Computed values

- monoclinic S1 Se4 Sr6 Te1 [C2/m]: PET-MAD-S 1.6 (machine-learned potential) V/N 31.3 Å³/atom
- hexagonal C1 Ta2 V1 [P6₃/mmc]: hybrid DFT (HSE06) V/N 14.0 Å³/atom
- cubic Ag4 Mg1 Sn1 [F-43m]: hybrid DFT (HSE06) V/N 19.9 Å³/atom
- trigonal Al3 As3 B1 Sb1 [P3m1]: DFT (r2SCAN) V/N 22.2 Å³/atom
- tetragonal As2 Cr3 O2 Sr2 [I-4m2]: r²SCAN+rVV10 V/N 16.6 Å³/atom
- tetragonal Ba2 O4 Pb1 Sr1 [P4/mmm]: DFT (LDA) V/N 18.4 Å³/atom
- monoclinic In1 Li2 O4 Rh1 [P2/m]: SevenNet-0 (machine-learned potential) V/N 10.6 Å³/atom
- trigonal ordered Ga₀.₅Al₀.₅As [P3m1], +1% isotropic strain within the (0001) plane: GFN1-xTB (tight binding) V/N 23.1 Å³/atom
- Cu6SnGe [P-6m2]: DFT-PBEsol V/N 13.1 Å³/atom
- rhombohedral ordered Sr₀.₅Ca₀.₅O [R-3m]: DFT-PBEsol V/N 15.2 Å³/atom
- FrPtF6 [R-3m]: DFT-PBEsol (remark: doubtful) V/N 19.3 Å³/atom
- tetragonal B4 Ga1 P4 Sb1 [I-4]: vdW-DF-cx V/N 14.6 Å³/atom